Simulation summary

When ScTiN2 (I4_1/amd, #141) (spin-orbit: if heavy) is calculated with phonons alone in r2SCAN, at 300 K, the intrinsic (phonon-limited) resistivity ρ at room temperature is 23.00 uOhm cm and the r2SCAN electron mean free path at room temperature, including any spin-orbit correction is 4.8 nm.